{"formula": "vanadium(III) nitride (VN)", "sg": "P-6m2", "case": "solute Sn atoms, rich limits set by the pure elements or spontaneous vacancies, ignoring other compounds", "xc": "RPBE on r2SCAN geometries", "remark": "the same calculation in r2SCAN missed its lab check; this route is in doubt", "equilibrium Ea for V-vacancy-assisted diffusion from the ground-state site, V-rich [eV]": 5.95, "equilibrium activation energy for diffusion by the N vacancy mechanism, relative to its most stable site (V-rich limit) [eV]": 6.87, "equilibrium activation energy for diffusion by the V vacancy mechanism, relative to its most stable site (N-rich limit) [eV]": 4.00, "equilibrium Ea for N-vacancy-assisted diffusion from the ground-state site, N-rich [eV]": 12.71}